DFT results

| Compound | Symmetry | Case | Method | Result |
|---|---|---|---|---|
| WMoS2Te2 | P3m1 | - | DFT (LDA) | theoretical widest gap near the Fermi level 0.361 eV; theoretical gap between filled and empty levels 0.361 eV |
| beta-silicon nitride(0001) slab | - | 7.3 Å thick film | DFT (LDA) | ionization energy 6.04 eV |
| Ga₅P₂As₃ | Imm2, no. 44 | - | PET-OMAD-S+D3(BJ) (machine-learned potential) | shear modulus (Hill average) 41.10 GPa; Young's modulus (Hill average) 104.3 GPa; Poisson's ratio (Hill average) 0.269; Vickers hardness (empirical estimate) 6.207 GPa; longitudinal speed of sound in a polycrystal 5.084 km/s; transverse speed of sound in a polycrystal 2.858 km/s |
| Ca₃PbF₈ | P4/mmm, no. 123 | - | HSE03 | theoretical widest gap near the Fermi level 5.804 eV; theoretical gap between filled and empty levels 5.804 eV |